Calculated properties

BiHg₄P₂Rb (No. 166) was studied in DFT (r2SCAN), where its formation enthalpy equals -0.1 eV atom⁻¹.